Computed values

PBEsol on r2SCAN+rVV10 geometries gives an isolated slab with 6 metal-atom layers built from bulk ferroelectric Pca21 HfO2 in the (111) orientation (polar axis c, with 1 × (OH⁻ added on the positive face and H⁺ added on the negative face), doped with 1 Al for Hf and 1 interstitial H per 45 Å² cell, dopants in the outermost cation layer at the polarization's negative face) (remark: not checked against measurements; includes a lasting rearrangement of the host) an Al solution energy with α-Al2O3 and H2O as reactants and monoclinic HfO2 as product of -0.308 eV per Al.
r2SCAN+rVV10 predicts that the K_In defect in indium aluminum arsenide In3AlAs4 (P-43m) (chemically ordered alloy) has a QTAIM charge of the K atom with the defect in the 0 charge state of 0.75 e and a QTAIM charge of the K atom with the defect in the -2 charge state of 0.73 e.
r2SCAN ΔSCF on r2SCAN+rVV10 geometries gives an N atom (in C2H5N; bonded to 2 C, and to 2 Co of the surface) of the adsorbed product of the step NMe2* → MeN=CH2* + H* (earlier: NMe2 is adsorbed alone) on uncovered (0001) face of cobalt (surface concentration Γ = 1.19 nm⁻²) (remark: not checked against measurements; the product may have lower forms) a core-level N 1s binding-energy shift (relative to N bonded to H and 2 C in gaseous HNMe2, after adding the adsorbate-free surface's work function) of -1.63 eV, an initial-state part of the N 1s shift (relative to N bonded to H and 2 C in gaseous HNMe2, after adding the adsorbate-free surface's work function) of 2.61 eV and a final-state (screening) part of the N 1s shift (relative to N bonded to H and 2 C in gaseous HNMe2, after adding the adsorbate-free surface's work function) of -4.24 eV.
optB88-vdW on rev-vdW-DF2 geometries predicts that an ordered monolayer of the carboxylic acid C12H25NO2 (R-COOH → RCOO* + ½ H2, R = 11-aminoundecyl) on bare Rh(111) (4.02 molecules per nm², 1 per cell) (remark: not checked against measurements) has a reaction energy per molecule relative to the uncoated surface and gas-phase molecules (negative = favorable) of -2.31 eV.
HSE06 ΔSCF on r2SCAN geometries gives an O atom (of a hydroxyl; neighbours Zn at 1.97 Å (which has 5 O), Zn at 2.16 Å (4 O), In at 2.22 Å (6 O); H at 0.984 Å; 0.98 Å from the defect) at interstitial H (charge +1; as a hydroxyl; nearest metals Zn at 2.4 Å, In at 2.5 Å, Zn at 2.5 Å, Ga at 2.6 Å and Zn at 2.7 Å) in amorphous oxide with a metal composition of In:Ga:Zn = 3:2:1 (remark: a learned potential made the glass; without the cell's charged background, about 0.2 eV higher per unit of positive charge) an O 1s core-level shift (CLS) from the mean O binding energy in the pristine film of 1.69 eV.
r2SCAN meta-GGA gives V_Ga near the interface of Al2SiO5 with the (0001) face of GaN (GaN side of interface 1, 6.1 Å in, Ga-face GaN(0001) in contact with Al2SiO5, bonded to 4 N, E_F at VBM of GaN, against α-Ga) (remark: one site in one model; not checked against measurements) a defect formation energy in charge state 0 of 7.45 eV, a defect formation energy in charge state -1 of 8.43 eV, a defect formation energy in charge state -2 of 9.80 eV and a defect formation energy in charge state -3 of 11.58 eV.
LAK on r2SCAN geometries predicts that an O atom (bonded to 1 In and 3 Zn at 1.93 to 2.29 Å) (the higher in coupling of 2 such) in amorphous indium-zinc oxide (1:5 In:Zn) (defect-free quenched configuration #3) (remark: such values missed their lab check; a learned potential made the glass) has a NQCC C_Q for ¹⁷O of 1.98 MHz.
DFT (PBEsol) predicts that TiB2 (P6/mmm) (AlB2-type structure) has an a-axis lattice constant of 3.018 Å and a lattice parameter c of 3.186 Å. When TiB2 (P6/mmm) is measured, a = 3.028 Å (hexagonal).
HSE06 (partly with r2SCAN force constants) + T-matrix and Boltzmann transport gives interstitial Co in diamond-cubic Ge (Fd-3m) (charge +1, 2 unpaired electrons, no free-carrier scattering, 1e20 defects/cm³) (remark: the same calculation in r2SCAN missed its lab check on dopants that give free carriers; leaves out scattering by the defect's spin or reorientation) a κ_L (300 K, boundary MFP 20 nm) of 7.77 W m⁻¹ K⁻¹, a κ_L (300 K, boundary MFP 100 nm) of 16.6 W m⁻¹ K⁻¹ and a κ_L (300 K, boundary MFP 1000 nm) of 30.2 W m⁻¹ K⁻¹.
r2SCAN meta-GGA gives Be on Nb's site in Nb (Im-3m) (remark: not checked against measurements) an E_sol(Be) vs. bulk Be of 0.61 eV.
r2SCAN+rVV10 gives the reaction H* + H* → H2(g) (recombinative desorption) at two bonded surface atoms (Al-H and As-H) on otherwise adsorbate-free AlAs(110) (A_cell = 1.36 nm²) (remark: charges from the smooth valence density) a QTAIM charge on the reacting As atom at the transition state of -1.36 e and a QTAIM charge on the reacting Al atom at the transition state of 2.00 e.
optB86b-vdW on r2SCAN geometries gives diffusion of interstitial vanadium in molybdenum phosphide MoP (P-6m2) (remark: not checked against measurements) an E_m along [001] of 0.81 eV, a migration barrier in all three dimensions of 1.59 eV and a highest saddle-point energy along the V diffusion path relative to bulk V of 5.77 eV.